First-principles data

baddeleyite-type HfO₂, Mn-for-Hf substitution (Mn_{Hf}), charge 0, spin 3/2, about C1 symmetry, nucleus: Mn with 6 O at 1.84 to 2.16 Å, part of the defect and with the most spin by r²SCAN on HSE06 geometries (remark: transition-metal guests' couplings missed their lab check; the orbital term is left out, and may be large) => A_iso(⁵⁵Mn) -110 MHz, ⁵⁵Mn anisotropic hyperfine coupling b (A∥ = a + 2b) 4.73 MHz
diamond cubic Si (#227), B substitutional adjacent to a Mn interstitial (B_{Si}–Mnᵢ), charge 0, spin 2, about Cs symmetry, nucleus: Mn with 1 B at 2.25 Å and 9 Si at 2.41 to 2.81 Å, part of the defect and with the most spin by PBEsol on HSE06 geometries (remark: transition-metal guests' couplings missed their lab check; the orbital term is left out, and may be large) => A_iso(⁵⁵Mn) -77.9 MHz, ⁵⁵Mn anisotropic hyperfine coupling b (A∥ = a + 2b) -9.12 MHz